Pt(CH3)F5* + H* → PtF5* + CH4* step on the (111) surface of Pt by optB88-vdW//rev-vdW-DF2 (remark: this method puts whole depositions too far uphill) → reaction energy E_rxn, non-interacting separate adsorbates 0.12 eV
MoF6* → MoF5* + F* on the Si-terminated Mo5Si3(110) surface by optB88-vdW//rev-vdW-DF2 (remark: this method puts whole depositions too far uphill) → reaction energy E_rxn, non-interacting separate adsorbates -1.34 eV
reaction Al(CH3)2Cl2* + ZrCl3* → Zr(CH3)Cl3* + Al(CH3)Cl2* on Al-terminated D023-ZrAl3(110) by optB88-vdW//rev-vdW-DF2 (remark: this method puts whole depositions too far uphill) → reaction energy E_rxn, non-interacting separate adsorbates -0.79 eV
the reaction Ir(hfac)(CO)2* + O* → Ir(hfac)(CO)* + CO2* on Ir(100), hfac: hexafluoroacetylacetonate by rev-vdW-DF2 (remark: this method puts whole depositions too far uphill; a bond is so stretched that an adsorbate may be little more than its pieces) → reaction energy E_rxn, non-interacting separate adsorbates 0.03 eV
CH2C(CH2)NC(CH2)N_ad → CH2C(CH2)N_ad + CH2CN_ad on NiSi(010) (Ni/Si-term., b < a < c) by r2SCAN+rVV10//rev-vdW-DF2 (remark: not checked against measurements; the surface itself rearranges) → reaction energy E_rxn, non-interacting separate adsorbates -0.49 eV
BH2F(a) → BH2(a) + F(a) on the Rh(100) facet by optB88-vdW//rev-vdW-DF2 (remark: not checked against measurements) → reaction energy E_rxn, non-interacting separate adsorbates -1.09 eV
elementary step SiH3CH3* → CH3* + SiH3* on the Si-terminated tetragonal MoSi2(112) slab bearing 6.5 Br per nm², A = 1.24 nm² by RPBE//rev-vdW-DF2 (remark: not checked against measurements; the surface itself rearranges; the layer rearranges into a higher form than its reference, and a lower one may exist; the layer has a lower arrangement that the search missed) → reaction energy E_rxn, non-interacting separate adsorbates 0.76 eV
otherwise hydrogen-covered germanium (110) surface, reaction Si2H5* + H* → SiH2* + SiH4(g) (elimination from an adsorbed fragment; the group's SiH3 leaves with the other site's H) at two bonded surface atoms (Ge-Si2H5 and Ge-H), surface supercell of 1.36 nm² by r2SCAN+rVV10 (remark: not checked against measurements) → reaction energy to separated products at the most favourable site found 1.59 eV
Hf(NH)Cl(ads) → HfCl(ads) + NH(ads) on mixed-terminated (Hf/N) HfN(100) by rev-vdW-DF2 (remark: this method puts whole depositions too far uphill) → reaction energy E_rxn, non-interacting separate adsorbates 2.43 eV
the reaction Co(tmeda)Cl2* + AlCl3* → Co(tmeda)Cl* + AlCl4* on Al/Co-terminated CoAl(110), tmeda: tetramethylethylenediamine by RPBE//rev-vdW-DF2 (remark: this method puts whole depositions too far uphill; may include the slab's own magnetism; a bond is so stretched that an adsorbate may be little more than its pieces) → reaction energy E_rxn, non-interacting separate adsorbates -0.73 eV
a-Si:H with C_H = 10 at.% (simulation cell: H12Si108), reaction Si-H + CH3OH → Si-OCH3 + H2 of one molecule with one Si-H bond, site-averaged over 3 representative bonds by PBE0-D3(BJ) on r2SCAN+rVV10 geometries (remark: the same calculation in r2SCAN+rVV10 missed its lab check on reaction energies; a learned potential made the glass; some cells of the glass have a lower form) → ΔE_rxn (vs. free molecule + empty glass, by-product removed to the gas phase, negative = favourable) 0.01 eV
dissociation of adsorbed CH3OH to adsorbed CH3 and OH on the Mo(110) surface with N(CH3)2 preadsorbed at a coverage of 4.5 nm⁻², A = 1.12 nm² by optB88-vdW//rev-vdW-DF2 (remark: not checked against measurements; the layer rearranges into a higher form than its reference, and a lower one may exist) → reaction energy E_rxn, non-interacting separate adsorbates -1.56 eV
step Ti(CH3)Cl3(ad) + Si(ad) → Ti(CH3)Cl2(ad) + SiCl(ad) on the Si/Ti termination of Ti5Si3(0001) by optB88-vdW//rev-vdW-DF2 (remark: this method puts whole depositions too far uphill; the program warned about an electronic state) → reaction energy E_rxn, non-interacting separate adsorbates -0.37 eV
bond-breaking step Al(CH3)2I* → Al(CH3)I* + CH3* on η2-CuAl(001) (b < c < a) terminated in Al/Cu by RPBE//rev-vdW-DF2 (remark: this method puts whole depositions too far uphill) → reaction energy E_rxn, non-interacting separate adsorbates -0.20 eV
reaction Ru(Me-amd)2* + O* → Ru(CH3NC(CH3)NCH2)(Me-amd)* + OH* on Ru(10-15), Me-amd: N,N'-dimethylacetamidinate by r2SCAN+rVV10//rev-vdW-DF2 (remark: this method puts whole depositions too far uphill) → reaction energy E_rxn, non-interacting separate adsorbates 0.09 eV
CH2CCH* → CH2* + CHC* on Al-terminated NiAl(100) by RPBE//rev-vdW-DF2 (remark: not checked against measurements) → reaction energy E_rxn, non-interacting separate adsorbates 0.33 eV